Computed values

Compound & Space group & Theory & Result \\
\hline
NiPtSb2 & P-3m1 & r²SCAN & volume per atom 19.0 Å³ per atom \\
MgCuP & P63mc & r²SCAN & unit cell dimension a 3.953 angstrom; c 6.565 angstrom; volumetric mass density 4.442 g/cm³; mean distance to the closest neighbouring atom 2.460 angstrom \\